Crystal  Case  Method  Remark  Result
α-cristobalite SiO2(101) surface with a single-silanol density of 4.9 nm⁻²  reaction O-Hf(C5H5)(NMe2)2* + N2H4 → O-Hf(C5H5)(NMe2)(NHNH2)* + HNMe2 (co-reactant's ligand exchange; following O-H* + HfCp(NMe2)3 → O-Hf(C5H5)(NMe2)2* + HNMe2; the grafted Hf is bonded to one O of the surface), 1.63 nm² cell  r²SCAN+rVV10  this method missed its lab check on barriers; a lower path may exist  ΔE‡ (from the adsorbed state) 1.38 eV; apparent barrier referenced to separated reactants 0.46 eV; reverse barrier from the adsorbed products 1.10 eV
pristine Si(001)(2×1)  reaction B(CH3)3(g) → B(CH3)2* + CH3* (dissociative adsorption; the two halves go to the two atoms of one dimer) at whichever two nearby dimer atoms give the lowest path (bare Si and bare Si), 2.36 nm² cell  rev-vdW-DF2//r²SCAN+rVV10  r2SCAN+rVV10 missed its lab check on barriers  intrinsic activation energy (adsorbed state to transition state) 0.27 eV; E(TS) − E(separated reactants) -0.41 eV; activation barrier for the reverse reaction 1.56 eV; effective barrier (largest climb from any state to a later one along the reaction path) 0.27 eV
β-phase Si3N4(0001) at coverages of 6.0 NH2 nm⁻² and 6.0 NH nm⁻²  reaction N-H* + SnMe4 → N-SnMe3* + CH4 (first ligand exchange), 1.50 nm² cell  RPBE//r²SCAN+rVV10  r2SCAN+rVV10 missed its lab check on barriers  intrinsic activation energy (adsorbed state to transition state) 2.27 eV; E(TS) − E(separated reactants) 2.57 eV; reverse barrier from the adsorbed products 2.41 eV; overall ΔE‡ including the desorption step (greatest rise from any state to any that follows it) 2.57 eV
hydrogen-terminated germanium (110) with one Ge-H bond per top-layer atom  etch step (*Ge)(*GeH)2Ge• + CH3F(g) → (*Ge)(*GeH)2GeF + CH3(g) (the dangling bond taking F from CH3F), 1.36 nm² cell  rev-vdW-DF2//r²SCAN+rVV10  r2SCAN+rVV10 missed its lab check on barriers; semilocal DFT tends to lower or remove radicals' barriers  barrier height ΔE‡ above the adsorbed pre-reaction complex 0.89 eV; ΔE‡ measured from the separated reactants 0.72 eV; reverse barrier from the adsorbed products 0.68 eV; effective activation energy Ea,eff (largest rise from any state to any subsequent state, desorption included) 0.89 eV